DFT results

Compound & System & Functional & Remark & Average electrostatic potential at the top-layer atoms relative to the bottom-layer atoms [mV] \\
\hline
an antiparallel bilayer of PtSe2 in AbC AcB stacking & sites lettered from the bottom, anions in capitals & rev-vdW-DF2 with spin-orbit coupling & not checked against measurements & 76.2 \\